Computed values

Crystal, Case, Functional, Remark, Ligand uptake energy (negative = exothermic) [eV]
"fluorinated alpha-Al₂O₃(0001), 15.3 F/nm²", "reaction Al* + F* + C2H6(g) → Al(C2H5)* + HF(g) at a top Al atom (originally bonded to 3 O and 3 F), 1.37 nm² cell", RPBE//r2SCAN+rVV10, not checked against measurements, 3.45
clean surface of amorphous HfO₂, "reaction Hf(CF3COO)3* + CF3COOH(g) → Hf(CF3COO)4* + H* (on O) at a top Hf atom (originally bonded to 5 O), 1.19 nm² cell", r2SCAN+rVV10, not checked against measurements; a state may be metastable; crowded by its periodic images; one patch of a glass that a learned potential made, -1.19
amorphous AlF3, "reaction Al(CH3)2* + F* + CH4(g) → Al(CH3)3* + HF(g) at a top Al atom (originally bonded to 5 F), 1.39 nm² cell", HSE06-D3(BJ)//r2SCAN+rVV10, not checked against measurements; a state may be metastable; one site of one small amorphous model, 2.82